[DFT-PBEsol] intermetallic AgZn2 (P-3m1): ΔH_f = -0.02 eV per atom
[DFT-PBEsol] C1 Si2 Sn5 (Cmm2): lowest zone-centre optic mode frequency (negative when imaginary) = -67.10 cm^-1